{"formula": "TaSi2C3", "sg": "Cmc21", "case": "(110) surface, 14.8 Å film", "xc": "r2SCAN", "average distance from each atom to its closest neighbor [Å]": 1.884, "height difference between the highest and lowest nuclei in the film [Å]": 13.24, "shortest interatomic distance [Å]": 1.792}
{"formula": "orthorhombic Al5Zn2Ba", "sg": "Immm, #71", "xc": "PET-MAD-S 1.6 (machine-learned potential)", "remark": "without LO-TO splitting", "top zone-centre optical mode [cm^-1]": 365}
{"formula": "monoclinic V6SiC3", "sg": "P21/m, #11", "xc": "r2SCAN", "DOS within ~0.4 eV of EF [states/eV per atom]": 0.579}
{"formula": "monoclinic AlGa4BN4Sb2", "sg": "Cm, #8", "xc": "HSE06", "DOS within ~0.4 eV of EF [states/eV per atom]": 0.100}
{"formula": "NaSr2RuO6", "sg": "P21/c", "xc": "HSE06", "remark": "doubtful", "calculated largest energy gap near the Fermi level [eV]": 1.049}
{"formula": "half-Heusler IrZrAs", "case": "(110) surface plane, 12.9 Å thin film", "xc": "r2SCAN", "work function φ [eV]": 3.88}
{"formula": "Sn3Se3S", "case": "neutral Sn_Se (2-fold site) in a sheet, 28-atom supercell", "xc": "HSE06", "calculated largest energy gap near the Fermi level [eV]": 0.614, "calculated electronic gap between occupied and empty levels [eV]": 0.614}
{"formula": "cubic Cu4RhSc", "sg": "F-43m, #216", "xc": "TM", "DOS within ~0.4 eV of EF [states/eV per atom]": 0.622}
{"formula": "orthorhombic Ga4InP4Sb", "sg": "Imm2, #44", "xc": "LDA", "calculated electronic gap between occupied and empty levels [eV]": 0.000}
{"formula": "HfZrSbAs", "sg": "P-3m1", "case": "Si substituting for As (next to 6 Zr), 1 in 8", "xc": "LDA", "DOS within ~0.4 eV of EF [states/eV per atom]": 0.356}
{"formula": "NbW2S3Se3", "sg": "P3m1", "case": "neutral Se vacancy (site 1 of 3), 36-atom cell", "xc": "r2SCAN+rVV10", "DOS within ~0.4 eV of EF [states/eV per atom]": 0.144}
{"formula": "orthorhombic TiW2HfO8", "sg": "Imm2, #44", "xc": "PET-OMAD-S (machine-learned potential)", "remark": "without LO-TO splitting", "top zone-centre optical mode [cm^-1]": 776}
{"formula": "D019 Fe3Sn", "sg": "P63/mmc", "case": "W substituting for Fe, 1 in 18", "xc": "PBEsol", "DOS within ~0.4 eV of EF [states/eV per atom]": 0.783, "spin polarization P close to the Fermi level [%]": -21.41, "total spin magnetic moment of the cell [Bohr magnetons]": 37.53, "highest spin magnetic moment among all atomic sites [Bohr magnetons]": 2.352}
{"formula": "tetragonal Ni2PdPtFe6", "sg": "P4mm, #99", "case": "(110) surface plane, 3.7 Å thin film", "xc": "r2SCAN", "surface energy σ [J/m^2]": 2.19}
{"formula": "tetragonal NiPt4Sr2Si3", "sg": "P-4m2, #115", "case": "Ga_Si (5-fold site), substituted fraction x = 1/12", "xc": "r2SCAN", "cell parameter a [Å]": 4.292, "cell length c [Å]": 9.907, "⟨dNN⟩ (dopant site, 5-fold coordination) [Å]": 2.601, "relative change in volume per atom [%]": 0.634}
{"formula": "tetragonal GaMn2Cr", "sg": "P4/mmm, #123", "case": "(110) surface plane, 4.0 Å thin film", "xc": "HSE06", "DOS within ~0.2 eV of EF [states/eV per atom]": 0.424, "spin polarization P close to the Fermi level [%]": -4.77, "highest spin magnetic moment among all atomic sites [Bohr magnetons]": 4.410}
{"formula": "BiSeBr", "sg": "P63mc", "case": "sheet, 4 layers", "xc": "r2SCAN-L", "remark": "doubtful", "EA [eV]": 5.74}
{"formula": "rhombohedral SbAsP6", "sg": "R3, #146", "xc": "PBEsol", "single-crystal elastic constant C33 [GPa]": 40.58, "single-crystal elastic constant C44 [GPa]": 39.53, "ω_max(Γ) of the simulation cell [cm^-1]": 399.4, "enthalpy of mixing ΔH_mix from the R3 end members AsP3 and SbP3 [meV/atom]": 9.771, "polycrystalline Poisson's ratio ν (Hill average)": 0.311, "speed of sound (longitudinal, polycrystalline) [km/s]": 4.035}
{"formula": "cubic SnAgPd2", "sg": "Fm-3m, #225", "case": "(110) surface plane, 4.5 Å thin film", "xc": "HSE12", "DOS within ~0.2 eV of EF [states/eV per atom]": 0.318}
{"formula": "tetragonal Zn4Ag3Rh", "sg": "P4/mmm, #123", "xc": "PET-MAD-S 1.6 (machine-learned potential)", "incompressibility [GPa]": 102}
{"formula": "orthorhombic SrSb2Se4", "sg": "Fdd2, #43", "xc": "r2SCAN", "cell parameter a [Å]": 13.01, "lattice constant b [Å]": 13.75, "cell length c [Å]": 9.168}
{"formula": "tetragonal FeTiO4", "sg": "I-4m2, #119", "case": "Ru_Fe, substituted fraction x = 1/5", "xc": "r2SCAN", "remark": "doubtful", "cell parameter a [Å]": 3.783, "cell length c [Å]": 9.425, "⟨dNN⟩ (dopant site, 6-fold coordination) [Å]": 1.934, "relative change in volume per atom [%]": 2.135}
{"formula": "Hf2TiIrO8", "sg": "Cmm2", "xc": "r2SCAN", "cell parameter a [Å]": 6.655, "lattice constant b [Å]": 6.729, "cell length c [Å]": 6.209, "ρ [g/cm^3]": 8.660, "average distance from each atom to its closest neighbor [Å]": 1.993, "shortest interatomic distance [Å]": 1.949}
{"formula": "Sc4TiIn5", "sg": "P4/mmm", "case": "(101) surface, 9.3 Å film", "xc": "PBEsol", "remark": "doubtful: two programs disagree under PBEsol", "DOS within ~0.2 eV of EF [states/eV per atom]": 0.884, "highest spin magnetic moment among all atomic sites [Bohr magnetons]": 0.438}
{"formula": "ScAlN2", "sg": "P4mm", "case": "Ti substituting for Sc (site 1 of 3), 1 in 12", "xc": "r2SCAN", "substitution energy [eV]": 0.38}
{"formula": "orthorhombic AuCu2Pt2Ba", "sg": "Cccm, #66", "xc": "PBEsol", "volume per atom [Å3/atom]": 18.3}
{"formula": "monoclinic ZnPdLa2", "sg": "P21/m, #11", "case": "(100) surface plane, 11.1 Å thin film", "xc": "PBEsol", "DOS within ~0.2 eV of EF [states/eV per atom]": 1.007}
{"formula": "monoclinic Zn5Cd3S5Se3", "sg": "Cm, #8", "case": "As_Se (next to 2 Cd and 2 Zn), substituted fraction x = 1/6", "xc": "r2SCAN", "substitution energy [eV]": 2.04}
{"formula": "Rb2MgZnAu2Te4", "sg": "C222", "xc": "mBJ", "direction-averaged hole mass mh (harmonic mean) [m₀]": 0.787}
{"formula": "triclinic Sb2SeTe2", "sg": "P-1, #2", "xc": "rVV10", "formation energy from the elements [eV/atom]": -0.16}
{"formula": "orthorhombic PtNbSi", "sg": "Pnma, #62", "case": "(010) surface plane, 5.7 Å thin film", "xc": "PBEsol", "calculated E_gap [eV]": 0.00}
{"formula": "tetragonal Pt6CrHf", "sg": "P4/mmm, #123", "case": "neutral V_Pt (next to 2 Cr, 2 Hf and 8 Pt), 32-atom supercell", "xc": "r2SCAN", "mean radial shift ⟨Δr⟩ of the defect's first neighbours (negative if inward) [Å]": -0.052, "greatest distance moved by any host atom [Å]": 0.114}